Computed values

addition channel of the gas-phase MoO2Br2 + CH4 reaction leading to Mo(CH3O)(OH)Br2 by r2SCAN-D4//ωB97X-D3(BJ) (remark: not checked against measurements) -> ΔH_rxn at 298 K 146.0 kJ mol⁻¹